Calculated properties

G0W0 with spin-orbit coupling run on AgScSe2 [R3m] finished: calculated band gap = 1.9 eV
HSE run on tetragonal ScNbO4 [I-4m2] finished: volume = 13 Å³ per atom
r2SCAN+rVV10 run on trigonal LiGa3SnP4 [P3m1], (11-20) slab finished: surface energy = 1.1 J/m²
AMSET without the carriers' screening of phonons (r2SCAN's bands fitted to HSE06's, with spin-orbit coupling) run on rhombohedral TlScSe2 [R-3m], temperature: 300, bands: hse06, carriers: electrons, doping: 19 finished: mobility of electrons at 300 K by AMSET = 15 cm²/(V s), mobility of electrons at 300 K by AMSET along the second-best axis = 13 cm²/(V s), share of polar phonons in the pure crystal's scattering of electrons at 300 K = 96 %, rate at which polar phonons scatter electrons in the pure crystal at 300 K = 133.4 per ps, mobility with 10¹⁹ electrons per cm³ at 300 K by AMSET = 14 cm²/(V s), conductivity with 10¹⁹ electrons per cm³ at 300 K by AMSET = 22 S/cm